Calculated properties

r2SCAN meta-GGA gives a neutral Ni-on-Al antisite (Ni<sub>Al</sub>) (next to 10 Al and 2 Ni) in Al<sub>3</sub>Ni in Pmmm, no. 47 (32-site supercell, μ_Ni at the Ni-rich limit) (remark: doubtful) a defect formation energy of -1.70 eV.
r2SCAN meta-GGA gives a neutral Fe-on-Ti antisite (Fe<sub>Ti</sub>) (site 1 of 2) in AlGaRh<sub>2</sub>Fe<sub>2</sub>Ti<sub>2</sub> in P-4m2, no. 115 (32-atom cell, μ<sub>i</sub> = μ<sub>i</sub>(pure element)) (remark: doubtful) a defect formation energy of 1.71 eV.